{"compound": "Co3RuSi4", "space_group": "R3", "method": "PBE", "D(E) averaged from about 0.2 eV below to about 0.2 eV above E_F [states/eV per atom]": 0.556, "near-E_F spin polarization [%]": -46.51, "maximum local spin moment [Bohr magnetons]": 0.285}
{"compound": "hcp Mg", "space_group": "P63/mmc", "method": "PBE", "D(E) averaged from about 0.2 eV below to about 0.2 eV above E_F [states/eV per atom]": 0.414, "Fermi velocity averaged over the Fermi surface [10⁵ m/s]": 9.645}